{"formula": "CaRh3GaGe", "sg": "P-6m2", "xc": "r2SCAN", "shear modulus [GPa]": 74.0, "Young's modulus [GPa]": 190, "Poisson ratio": 0.28, "density [g/cm³]": 7.95, "hydrostatic bulk modulus [GPa]": 142, "universal anisotropy index": 0.16}
{"formula": "AgTl3Te2", "sg": "No. 14", "xc": "r²SCAN+rVV10", "band centre from the valence band top (filled shells, Te 5s) [eV]": -10.67, "electrons per atom (filled shells, Te 5p)": 4.4, "band centre from the valence band top (filled shells, Te 5p) [eV]": -2.00}
{"formula": "La3Cu3In", "sg": "Cmcm", "xc": "r2SCAN", "permittivity at 633 nm (ε1)": -8.9, "permittivity at 633 nm (ε2)": 18}
{"formula": "Ga2Th", "sg": "No. 191", "xc": "r2SCAN", "reflectance (450 nm) [%]": 49, "reflectance (550 nm) [%]": 54, "reflectance (633 nm) [%]": 56, "reflectance (650 nm) [%]": 57}
{"formula": "MnH4P2O4", "sg": "No. 148", "xc": "r2SCAN", "electron mass (in the ab plane) [m_e]": 3.8, "electron mass (along c) [m_e]": 4.6}
{"formula": "RbV3O12Se2", "sg": "No. 173", "xc": "r2SCAN", "electrons per atom (filled shells, O 2p)": 4.8, "band centre from the valence band top (filled shells, O 2p) [eV]": -2.54}
{"formula": "Au4Ag2Pd3", "sg": "No. 12", "xc": "r2SCAN", "interband ε2 (0.5 eV)": 52, "interband ε2 (0.75 eV)": 18, "interband ε2 (1 eV)": 16, "interband ε2 (1.25 eV)": 18, "interband ε2 (1.5 eV)": 18, "interband ε2 (2 eV)": 15}
{"formula": "ZnTi2ScN", "sg": "No. 123", "xc": "r2SCAN", "interband ε2 (0.5 eV)": 17, "interband ε2 (0.75 eV)": 11, "interband ε2 (1 eV)": 19, "interband ε2 (1.25 eV)": 27, "interband ε2 (1.5 eV)": 25, "interband ε2 (2 eV)": 19}
{"formula": "AuPdBa", "sg": "No. 187", "xc": "r2SCAN", "colour CIELAB (L*)": 68, "colour CIELAB (a*)": 0.00, "colour CIELAB (b*)": -5, "colour CIELAB (C*)": 5}
{"formula": "ZnPd6La", "sg": "No. 123", "xc": "r2SCAN", "field gradient Vzz (La) [×10²¹ V/m²]": -1.77, "field gradient's asymmetry (La)": 0.00, "quadrupole coupling size (La) [MHz]": 8.81, "highest NQR line (La) [MHz]": 1.89, "field gradient Vzz (Zn) [×10²¹ V/m²]": -0.70, "field gradient's asymmetry (Zn)": 0.00}
{"formula": "RuSc2Y", "sg": "No. 71", "xc": "r2SCAN", "absorption of a small sphere in water (400 to 700 nm) [μm²/μm³]": 16, "absorption of a small sphere in water (700 to 1350 nm) [μm²/μm³]": 6.3}
{"formula": "Bi4Rh3La3", "sg": "No. 220", "xc": "r²SCAN+rVV10", "states at the Fermi level [per eV per atom]": 0.73}
{"formula": "Zn2Cu2Ca3Sb4", "sg": "No. 164", "xc": "r2SCAN", "bulk over shear modulus": 1.99, "longitudinal sound speed [km/s]": 4.11, "transverse sound speed [km/s]": 2.25, "mean sound speed [km/s]": 2.51, "Debye temperature [K]": 258, "minimum lattice thermal conductivity [W/(m K)]": 0.57}
{"formula": "Cu2Ni2Ca3Sb4", "sg": "No. 164", "xc": "r2SCAN", "quadrupole coupling size (Cu) [MHz]": 36.3, "highest NQR line (Cu) [MHz]": 18.1}
{"formula": "Cu2InGe", "sg": "P21/m", "xc": "r2SCAN", "electrons per atom (filled shells, Cu 3d)": 9.7, "band centre from the Fermi level (filled shells, Cu 3d) [eV]": -3.55, "electrons per atom (filled shells, In 5s)": 1.3, "band centre from the Fermi level (filled shells, In 5s) [eV]": -5.34, "electrons per atom (filled shells, In 5p)": 2.1, "band centre from the Fermi level (filled shells, In 5p) [eV]": -3.54}
{"formula": "Ir2LaP", "sg": "No. 63", "xc": "r2SCAN", "shear modulus [GPa]": 78.9, "Young's modulus [GPa]": 206, "Poisson ratio": 0.31, "density [g/cm³]": 12.5, "hydrostatic bulk modulus [GPa]": 180, "universal anisotropy index": 0.27}